Calculated properties

Formula & Case & Functional & Remark & Result \\
\hline
S-doped AlN (P63mc, 1.39% of N sites substituted, 6.7×10²⁰ cm⁻³) & periodic array of neutral dopants, at the undoped r2SCAN lattice, site symmetry m, no spin-orbit coupling & LAK on r²SCAN geometries & not checked against measurements & conduction band velocity normalized to the undoped band's at the level one electron per dopant would reach (corrected for the dopant array's band folding) 0.93; fraction of spectral weight remaining in the unfolded conduction band at the one-electron-per-dopant filling level 85 %; projection of the conduction band onto S atoms at the Fermi energy for one electron per dopant atom 1.6 %; site-projected conduction-band weight (replaced atom, before doping, at the level reached with one electron per dopant) 0.7 % \\
Ce-doped cubic SrTiO$_3$ (Pm-3m) with 6.25% of the Ti sites substituted (1.0×10²¹ cm⁻³) & periodic array of neutral dopants, at the undoped r2SCAN lattice, no spin-orbit coupling & HSE06 on r²SCAN geometries & not checked against measurements; forms that distort the whole host were lower & conduction band velocity normalized to the undoped band's at the level one electron per dopant would reach (corrected for the dopant array's band folding) 1; fraction of spectral weight remaining in the unfolded conduction band at the one-electron-per-dopant filling level 75 %; projection of the conduction band onto Ce atoms at the Fermi energy for one electron per dopant atom 0.3 %; site-projected conduction-band weight (replaced atom, before doping, at the level reached with one electron per dopant) 6.0 % \\
MgZnO$_2$:Ce (Pmc2₁, No. 26) with Ce substituting for 3.12% of the Zn (6.6×10²⁰ cm⁻³) & ordered alloy, periodic array of neutral dopants, at the undoped r2SCAN lattice, no spin-orbit coupling & LAK on r²SCAN geometries & not checked against measurements & ratio of doped to pristine band group velocity at the Fermi level, with supercell folding corrected for 0.96; Bloch spectral weight of the unfolded band at the Fermi level E$_F$ 92 %; relative Ce weight in the band's Fermi-surface states 6.2 %; contribution of the replaced host atom to the band at the Fermi surface before doping 1.0 % \\
Se-doped cubic BN (F-43m) with 3.12% of the N sites substituted (2.7×10²¹ cm⁻³) & periodic array of neutral dopants, at the undoped r2SCAN lattice, no spin-orbit coupling & LAK on r²SCAN geometries & not checked against measurements & ratio of doped to pristine band group velocity at the Fermi level, with supercell folding corrected for 0.98; Bloch spectral weight of the unfolded band at the Fermi level E$_F$ 83 %; relative Se weight in the band's Fermi-surface states 6.7 %; contribution of the replaced host atom to the band at the Fermi surface before doping 1.2 % \\
CdTe:I (F-43m, N_I = 2.3×10²⁰ cm⁻³, 1.56% of Te sites) & periodic array of neutral dopants, at the undoped r2SCAN+rVV10 lattice, no spin-orbit coupling & TASK on r²SCAN geometries & not checked against measurements & ratio of doped to pristine band group velocity at the Fermi level, with supercell folding corrected for 0.99; Bloch spectral weight of the unfolded band at the Fermi level E$_F$ 98 %; relative I weight in the band's Fermi-surface states 0.7 %; contribution of the replaced host atom to the band at the Fermi surface before doping 0.8 % \\
rutile GeO2 (P42/mnm) with Si on 4.17% of the Ge sites (1.5×10²¹ cm⁻³) & periodic array of neutral dopants, at the undoped r2SCAN lattice, no spin-orbit coupling & DFT (r2SCAN) & not checked against measurements & conduction band velocity normalized to the undoped band's at the level one electron per dopant would reach (corrected for the dopant array's band folding) 0.99; fraction of spectral weight remaining in the unfolded conduction band at the one-electron-per-dopant filling level 99 %; projection of the conduction band onto Si atoms at the Fermi energy for one electron per dopant atom 0.7 %; site-projected conduction-band weight (replaced atom, before doping, at the level reached with one electron per dopant) 2.3 % \\
rutile-phase GeO$_2$ (space group P42/mnm) with 4.17% of the Ge atoms replaced by Ti (1.5×10²¹ cm⁻³) & periodic array of neutral dopants, at the undoped r2SCAN lattice, no spin-orbit coupling & LAK on r²SCAN geometries & not checked against measurements & conduction band velocity normalized to the undoped band's at the level one electron per dopant would reach (corrected for the dopant array's band folding) 0.94; fraction of spectral weight remaining in the unfolded conduction band at the one-electron-per-dopant filling level 94 %; projection of the conduction band onto Ti atoms at the Fermi energy for one electron per dopant atom 1.1 %; site-projected conduction-band weight (replaced atom, before doping, at the level reached with one electron per dopant) 2.4 % \\
AlAs:Si (F-43m, N_Si = 3.4×10²⁰ cm⁻³, 1.56% of Al sites) & periodic array of neutral dopants, at the undoped r2SCAN lattice, no spin-orbit coupling & HSE06 on r²SCAN geometries & not checked against measurements & ratio of doped to pristine band group velocity at the Fermi level, with supercell folding corrected for 0.97; Bloch spectral weight of the unfolded band at the Fermi level E$_F$ 94 %; relative Si weight in the band's Fermi-surface states 5.1 %; contribution of the replaced host atom to the band at the Fermi surface before doping 0.9 % \\